Simulation summary

r2SCAN+rVV10//rev-vdW-DF2 run on H2* dissociation to 2 H* on Cp/Ru(0001) at 2.5 Cp/nm², 1.59 nm² surface supercell (remark: not checked against measurements; an adsorbed state may be short-lived) finished: reaction energy at infinite separation of the adsorbed species = -1.14 eV
optB88-vdW//rev-vdW-DF2 run on dissociation of adsorbed MoO2 into adsorbed MoO and O on Mo(321) (remark: this method puts whole depositions too far uphill) finished: reaction energy at infinite separation of the adsorbed species = 0.12 eV